Crystal  Space group  System  Theory  Remark  Result
hexagonal La2O3  -  diffusion of interstitial vanadium, +2 charge state, unpaired electrons: 3  hybrid DFT (HSE06)  The lowest form's or the saddle's largest moves, in the smaller cell and then in HSE06, add up to over 0.8 Å, so HSE06's value is less sure  migration barrier (within the (0 0 1) plane) 1.76 eV
Fe3Ir  Fm-3m  (100) surface, ending in 2 Fe over FeIr and, on the other side, ending in FeIr over 2 Fe  DFT (r2SCAN)  -  mean surface energy 2.81 J/m²; mean tensile surface stress averaged over directions 2.6 N/m
Sr2ScSbO6  P2_1/c  V_Sc  r2SCAN with HSE06 band edges  further charges may be stable  zero phonon line (electron capture at charge -2) 4.18 eV; relaxation energy (electron capture at charge -2) 1.38 eV; mean phonon energy (electron capture at charge -2) 53 meV; lower bound on the Huang Rhys factor (electron capture at charge -2) 25.9; classical barrier to nonradiative capture (electron capture at charge -2) 1.43 eV; emission peak if radiative (electron capture at charge -2) 2.81 eV
Rh2O3(II)-type In2O3  -  V_In  hybrid DFT (HSE06)  -  transition level above valence band (+3/+2) 0.68 eV; transition level below conduction band (+3/+2) 1.79 eV; transition level above valence band (+2/+1) 0.74 eV; transition level below conduction band (+2/+1) 1.74 eV; transition level above valence band (+1/-1) 1.75 eV; transition level below conduction band (+1/-1) 0.73 eV
cubic BaF2  Fm-3m  K_Ba  r2SCAN with HSE06 band edges  further charges may be stable  emission width at 300 K (electron capture at charge 0) 1.01 eV
TbO(OH)  P2_1/m  (100) face, top layer H, then 2 O  DFT (r2SCAN)  -  outer atoms move out from slab middle (H) -0.04 Å
monoclinic Y2O3  C2/m  (100) surface, ending in half a plane of O over YO  DFT (r2SCAN)  -  calculated gap at face 4.20 eV
AlSiO3  P-31m  V_O  DD-RSH-CAM  -  transition level above valence band (+2/+1) 3.12 eV; transition level below conduction band (+2/+1) 5.65 eV; transition level above valence band (+1/0) 3.54 eV; transition level below conduction band (+1/0) 5.23 eV; transition level above valence band (0/-1) 7.19 eV; transition level below conduction band (0/-1) 1.58 eV
NiPdGe (101) surface  P4/nmm  top layer Pd, then Ni  DFT (r2SCAN)  -  outer atoms move out from slab middle (Pd) -0.42 Å
high-temperature La2WO6  -  H_i  r2SCAN with HSE06 band edges  -  unpaired electrons (charge +1) 0.00; unpaired electrons (charge 0) 1; unpaired electrons (charge -1) 0.00
Cu2HgSiSe2S2  Pmn2_1  randomly mixed alloy  DFT (r2SCAN)  -  mixing energy 6.5 meV/atom; interaction parameter 0.052 eV per shared site; density 5.76 g/cm³; volume above Vegard's law 0.0 %
monoclinic HfO2  P2_1/c  W_Hf–La_Hf complex  PBE0  some electrons of La_Hf–W_Hf(-4) may be the host's own  transition level above valence band (-2/-4) 5.94 eV